* oxygen vacancy with 2 incorporated hydrogen atoms near the interface of amorphous Al2O3 on amorphous In3GaZn2O8, 2.6 Å from interface 1 on the amorphous In3GaZn2O8 side: HISS (remark: one site in one model; the defect moves or rebonds away from this site; a lower structure may be missing; the passivant doesn't stay bonded at the defect; an unsure charge correction; not checked against measurements) passivation reaction energy (negative if exothermic) exchanging atoms with H2 molecules (Fermi level at mid-gap of amorphous In3GaZn2O8) -3.44 eV
* oxygen vacancy with incorporated hydrogen near the interface of amorphous SiO2 on amorphous InGaZnO4, model 2, 3.4 Å from interface 2 on the amorphous InGaZnO4 side: HISS (remark: one site in one model; includes a wider rearrangement of the stack; a lower structure may be missing; the passivant doesn't stay bonded at the defect; its depth differs with its charge; not checked against measurements) passivation reaction energy (negative if exothermic) exchanging atoms with H2 molecules (Fermi level at mid-gap of amorphous InGaZnO4) -2.08 eV
* complex of H with a Si dangling bond (three Si neighbors) in the vicinity of the Si(001)/SiO2 interface, 0.8 angstroms inside the silicon from interface 2: hybrid DFT (HSE06) (remark: one site in one model; a lower structure may be missing; this method missed its lab check) passivation reaction energy (negative if exothermic) exchanging atoms with H2 molecules (Fermi level at mid-gap of Si) -1.15 eV
* oxygen vacancy with 2 incorporated hydrogen atoms near the interface of amorphous Al2O3 on amorphous InGaZn4O7, 0.4 Å from interface 2 on the amorphous Al2O3 side: HISS (remark: one site in one model; a nearby site is lower; a lower state of another sort isn't counted; includes a wider rearrangement of the stack; an unsure charge correction; a lower structure may be missing; the passivant doesn't stay bonded at the defect; not checked against measurements) passivation reaction energy (negative if exothermic) exchanging atoms with H2 molecules (Fermi level at mid-gap of amorphous InGaZn4O7) -3.25 eV
* an O vacancy with added H near the interface of SiO2 on the polar faces of 4H-SiC, 0.9 Å into the amorphous SiO2 from interface 1, the Si face, (0001), of 4H-SiC against SiO2: hybrid DFT (HSE06) (remark: one site in one model; not checked against measurements) passivation reaction energy (negative if exothermic) exchanging atoms with H2 molecules (Fermi level at mid-gap of 4H-SiC) 0.06 eV
* substitutional hafnium (Hf_Ga) with additional hydrogen near the a-HfO2/a-InGa3Zn2O8 heterointerface, 2.8 Å from interface 1 on the amorphous InGa3Zn2O8 side: HISS (remark: one site in one model; includes a wider rearrangement of the stack; not checked against measurements) passivation reaction energy (negative if exothermic) exchanging atoms with H2 molecules (Fermi level at mid-gap of amorphous InGa3Zn2O8) -2.15 eV
* vacant O site with 2 hydrogen atoms introduced, located close to where amorphous Al2O3 meets the (001) face of bixbyite In2O3, in bixbyite In2O3, 2.4 Å from interface 1: HISS (remark: one site in one model; the passivant doesn't stay bonded at the defect; a nearby site is lower; a lower state of another sort isn't counted; its depth differs with its charge; not checked against measurements) passivation reaction energy (negative if exothermic) exchanging atoms with H2 molecules (Fermi level at mid-gap of bixbyite In2O3) -2.47 eV
* oxygen vacancy with 2 incorporated hydrogen atoms near the interface of amorphous HfO2 on amorphous InGaZnO4, 5.7 Å from interface 1 on the amorphous HfO2 side: HISS (remark: one site in one model; a lower structure may be missing; the passivant doesn't stay bonded at the defect; includes a wider rearrangement of the stack; not checked against measurements) passivation reaction energy (negative if exothermic) exchanging atoms with H2 molecules (Fermi level at mid-gap of amorphous InGaZnO4) -4.56 eV
* an N dangling bond (backed by two Si) with added H near the interface of SiO2 on Si3N4 (model 2), 0.9 Å into the amorphous Si3N4 from interface 2: DFT (r2SCAN) (remark: one site in one model; a lower structure may be missing; not checked against measurements) passivation reaction energy (negative if exothermic) exchanging atoms with H2 molecules (Fermi level at mid-gap of amorphous Si3N4) -1.17 eV
* H-decorated O vacancy near the interface of amorphous Al2O3 on amorphous InGaZnO4, 1.2 Å from interface 1 on the amorphous Al2O3 side: hybrid DFT (HSE06) (remark: one site in one model; includes a wider rearrangement of the stack; a lower structure may be missing; the passivant doesn't stay bonded at the defect; not checked against measurements) passivation reaction energy (negative if exothermic) exchanging atoms with H2 molecules (Fermi level at mid-gap of amorphous InGaZnO4) -2.15 eV